DFT results

HSE06 on r2SCAN geometries run on amorphous InGaZnO4 with a low mass density of 5.24 g cm⁻³, O atom (neighbours Ga at 1.91 Å (which has 4 O), Zn at 1.97 Å (4 O), Zn at 2.04 Å (4 O), In at 2.32 Å (4 O); 3.29 Å from the defect) at an O vacancy holding one H (charge 0; as H on metal; the missing O was bonded to 1 In, 1 Ga and 1 Zn; nearest metals Zn at 2.1 Å, Ga at 2.2 Å, In at 2.3 Å, Zn at 2.8 Å and In at 3.0 Å) (remark: not checked against measurements; a learned potential made the glass; this form is never the stable one in HSE06) finished: isotropic ¹⁷O hyperfine coupling = -117 MHz, principal ¹⁷O hyperfine value (smallest in size) = -105 MHz, principal ¹⁷O hyperfine value (middle in size) = -105 MHz, principal ¹⁷O hyperfine value (largest in size) = -142 MHz